DFT results

formula	system	method	remark	equilibrium charge state with EF = E_VBM of Si₀.₅Ge₀.₅ [e]	most stable defect charge when the Fermi energy is at the bottom of the Si₀.₅Ge₀.₅ conduction band [e]
near-interface V_Ge in a SiO₂/Si₀.₅Ge₀.₅(001) stack (Si₀.₅Ge₀.₅ strained to the Si lattice)	in the Si₀.₅Ge₀.₅, 6.2 Å away from interface 2, site bonded to 2 germanium and 2 silicon atoms	TASK	one site in one model; shallow levels aren't counted	0.00	-2